## amorphous Si$_{52}$N$_{56}$H$_{16}$ (a model of Si-rich SiN:H at 13 at.% H concentration), one Ar atom, at one cell's lowest site, centred 2.39 Å from the nearest atom of the undisturbed glass, closest contact Ar to H 2.58 Å, at rest
r2SCAN+rVV10 results
remark: the glass is a bond-switching model
Bader atomic charge Q(Ar): -0.02 e
displacement of the most displaced atom of the amorphous host: 0.20 Å
strain energy E$_{strain}$ of the host glass: 0.04 eV